Q: What does WC give for Pb5Se4Te (P-1)?
A: The calculated band gap is 0.37 eV.

Task: estimate the HSE06 result for BBrCl4Sc4(010) (C2/m) (7.1 Å thick film) (remark: doubtful).
Answer: calculated band gap 0.27 eV

Q: What does PBEsol give for AuBiSn2(11-20) (R3m) (6.4 Å thick film)?
A: The calculated band gap is 0.00 eV.

Task: estimate the HSE06 result for BaCoO8Te2 (C2/m).
Answer: calculated band gap 2.61 eV